Simulation summary

H₂SO₄-mediated Si–O bond scission in the SiO₂ model cluster SiF₃-OSiH₃ in water, 3 further explicit waters, etchant at 1 mol/L, its parts already together, associative path by LC-ωPBE-D3(BJ)/SMD//B3LYP-D4 (remark: this method missed its lab check; in ωB97M-V/SMD it lies below a neighboring minimum, so is no barrier from that side) → G(TS1) − G(separated reactants) for Si–O formation at 25 °C 41.6 kJ/mol, Gibbs free energy of the second transition state (H transfer) relative to the separated reactants at 25 °C 58.4 kJ/mol